DFT results

Zr2RhP (Amm2) by PET-OMat-S (machine-learned potential) -> formation energy from the elements -1.06 eV per atom
Ti2Si2O7 (C2/m) by TM (remark: doubtful: it includes the strain energy of another functional's geometry) -> formation energy from the elements -2.85 eV per atom
MgZn3Se2Te2 (Cm) by r²SCAN -> formation energy from the elements -0.83 eV per atom
ZrSn2Se6 (C2/m) by rVV10 -> formation energy from the elements -0.60 eV per atom
ScB2C2 (I4/mcm) by r²SCAN -> formation energy from the elements -0.49 eV per atom
Y2Cu3Al (Cm) by GGA-PBEsol -> formation energy from the elements -0.32 eV per atom
TiNbO4 (Cmmm) by GGA-PBEsol -> formation energy from the elements -2.86 eV per atom
TaPt (Cmcm) by HSE (remark: doubtful: it includes the strain energy of another functional's geometry) -> formation energy from the elements -0.69 eV per atom
TaNi5 (P-62m) by vdW-DF-cx -> formation energy from the elements -0.23 eV per atom
W2SnP (P4mm) by SOGGA11 -> formation energy from the elements -0.01 eV per atom
Fe4RuIrAl6 (I4/mmm) by HSE (remark: doubtful) -> formation energy from the elements -0.44 eV per atom
Ba2Ag5BiSe5S (Cm) by optB86b-vdW (remark: doubtful: it includes the strain energy of another functional's geometry) -> formation energy from the elements -0.74 eV per atom